DFT results

crystal; case; functional; remark; dispersion (1 s.d.) of oxygen 1s core-level shifts among 24 sites [eV]
InGaZnO₄ in a low-density amorphous state at 5.53 g/cm³; "O atom (of those within 4 Å) whose 1s level changes most at an O vacancy holding one H (charge -1; with two electrons trapped on metals)"; r2SCAN ΔSCF; "not checked against measurements; a learned potential made the glass; some sites may ionize in a larger cell; some sites aren't minima in HSE06; some sites include a lasting rearrangement of the glass; most sites are probably less stable than at charge +1"; 0.57